Simulation summary

an adsorbed palladium cluster of 4 atoms on single-layer MoS2 (unreacted adsorbed state) was studied in HSE06+D3(BJ)//r2SCAN+rVV10 (remark: the same calculation in r2SCAN+rVV10 missed its lab check), where its energy of the heaped or upright form less the flat-lying form equals 0.29 eV.

a 6-atom Rh cluster on bare β-Si3N4(0001) (unreacted with the surface) was studied in PBEsol (remark: the same calculation in r2SCAN+rVV10 missed its lab check; a larger cell may hold a lower, longer shape; rests on an intact structure that is metastable against reacting with the surface; the surface is metastable, as it has a lower form), where its energy of the heaped or upright form less the flat-lying form equals 0.90 eV.

In_6 cluster on α-cristobalite SiO2(101) with 4.9 single silanols per nm² (unreacted adsorbed state) was studied in r2SCAN+rVV10 (remark: this method missed its lab check; the flat form isn't level), where its energy of the heaped or upright form less the flat-lying form equals -0.22 eV.

Mg4 cluster adsorbed on graphene (unreacted adsorbed state) was studied in rev-vdW-DF2 (remark: the same calculation in r2SCAN+rVV10 missed its lab check; a larger cell may hold a lower, longer shape), where its energy of the heaped or upright form less the flat-lying form equals -0.26 eV.

Within RPBE, a 6-atom Au cluster on bare TiN(111), ending in Ti (unreacted with the surface) (remark: the same calculation in r2SCAN+rVV10 missed its lab check; a larger cell may hold a lower, longer shape; the slab's magnetism may be an artefact) is found to have an energy of the heaped or upright form less the flat-lying form of 0.94 eV.

2-atom Au cluster on the clean buckled-dimer Si(100)-p(2×2) surface (unreacted adsorbed state) was studied in rev-vdW-DF2 (remark: the same calculation in r2SCAN+rVV10 missed its lab check; may include a change of the surface itself; a much lower form may have been missed; the heaped form may be barely stable, or a saddle), where its energy of the heaped or upright form less the flat-lying form equals 2.11 eV.

Within PBEsol, a 4-atom Mo cluster on θ-TaN(0001), with a full layer of NH in the places of the next N (unreacted with the surface) (remark: the same calculation in r2SCAN+rVV10 missed its lab check; rests on an intact structure that is metastable against reacting with the surface; an idealized termination) is found to have an energy of the heaped or upright form less the flat-lying form of -3.53 eV.

Within HSE06+D3(BJ)//r2SCAN+rVV10, gold cluster (n = 2) on a bare alpha-phase Al2O3(0001) substrate (unreacted adsorbed state) (remark: the same calculation in r2SCAN+rVV10 missed its lab check; the flat form isn't level) is found to have an energy of the heaped or upright form less the flat-lying form of 0.51 eV.

an adsorbed titanium cluster of 5 atoms on single-layer WSe2 (unreacted adsorbed state) was studied in rev-vdW-DF2 (remark: the same calculation in r2SCAN+rVV10 missed its lab check; rests on an intact structure that is metastable against reacting with the surface), where its energy of the heaped or upright form less the flat-lying form equals -0.85 eV.

a 6-atom Sn cluster on bare MgO(100) (unreacted with the surface) was studied in rev-vdW-DF2 (remark: the same calculation in r2SCAN+rVV10 missed its lab check; the flat form isn't level), where its energy of the heaped or upright form less the flat-lying form equals -0.92 eV.

gold cluster containing 3 atoms, supported on tantalum(110) (unreacted adsorbed state) was studied in r2SCAN+rVV10 (remark: this method missed its lab check), where its energy of the heaped or upright form less the flat-lying form equals 1.92 eV.

molybdenum cluster containing 5 atoms, supported on copper(100) (unreacted adsorbed state) was studied in PBEsol (remark: the same calculation in r2SCAN+rVV10 missed its lab check; rests on an intact structure that is metastable against reacting with the surface), where its energy of the heaped or upright form less the flat-lying form equals -0.26 eV.